Simulation summary

* AlAs, defect pair of a substitutional Te impurity at the As site and a substitutional Si impurity at the Al site, trigonal C_3v center, charge q = 0: PBEsol at r2SCAN's lattice Si–As separation averaged over 3 neighbours of the defect's silicon atom (64-site supercell, single-k-point sampling) 2.411 Å